A 2D form of CdCl2-type cadmium bromide (3-layer-thick film) was studied in PBEsol+D3, where its ionization energy equals 7.30 eV. The (010) facet of BeZnS2 (beryllium zinc sulfide) (Pmn21, orthorhombic) (d_slab = 14.5 Å) was studied in rev-vdW-DF2+U (remark: doubtful: it includes the strain energy of another functional's geometry), where its surface energy equals 0.74 J/m2. Within HSE06, MgBiO3 (R-3) is found to have a formation energy of -1.57 eV/atom. Co6ZrSi4 (cobalt zirconium silicide) (P-6m2, hexagonal) was studied in r²SCAN, where its lattice constant a equals 6.463 Å and its lattice constant c equals 3.545 Å. The (110) facet of Ti4Nb3 intermetallic (I4/mmm, tetragonal) (d_slab = 9.2 Å) was studied in HISS, where its calculated band gap equals 0.00 eV. Within r²SCAN, a neutral H interstitial defect in AuNbS3 (gold niobium sulfide) (Cmcm, orthorhombic) (30 atoms per supercell) is found to have a largest shift of a host atom of 0.121 Å. Within EAM (force field), Co3PdNi intermetallic (Cmcm, orthorhombic) is found to have a lowest optical phonon at the zone centre (negative if imaginary) of 52.25 cm⁻¹. Mn replacing Fe in Ba2RuFeO6 (barium ruthenium iron oxide) (Fm-3m, cubic) (on 1 of 4 sublattice sites) was studied in HSE06 (remark: not the ground state; doubtful: the cells may be in different spin or electronic states, so their differences needn't come from the stated change), where its net spin moment of the cell equals 18.25 μB.